DFT results

formula	space group	functional	electron-phonon coupling constant λ	electrons' mean free path at 300 K [nm]
Sc6Al2BO	Fm-3m, No. 225	r²SCAN	0.116	12.74
TaNbWSi6	Fmm2, No. 42	r²SCAN	0.247	13.61